| Crystal | Space group | Case | Theory | Remark | Result |
|---|---|---|---|---|---|
| ZnCd3S3Te | Cm | - | r²SCANh | - | theoretical largest gap near E_F 1.269 eV; theoretical highest occupied to lowest unoccupied eigenvalue gap 1.269 eV |
| TiSiC2 | P-4m2 | neutral C vacancy (next to 2 Si and 2 Ti), 32-atom cell | CAM-B3LYP | doubtful | theoretical largest gap near E_F 0.739 eV; M_tot per cell 0.000 μ_B |
| MgRbH2F | P4/mmm | - | r2SCAN | - | theoretical largest gap near E_F 3.385 eV; theoretical highest occupied to lowest unoccupied eigenvalue gap 3.385 eV |
| K3TaNb2O9 | Pm | - | M06-SX | - | theoretical largest gap near E_F 3.955 eV; theoretical highest occupied to lowest unoccupied eigenvalue gap 3.955 eV |